DFT results

one additional B atom incorporated in an amorphous Ta2N matrix, mean over cells, at the highest saddle of the easiest endless path
functional: DFT (r2SCAN)
remark: a learned potential made the glass
distance from B to the nearest host atom: 1.76 Å
coordination number of B: 6.3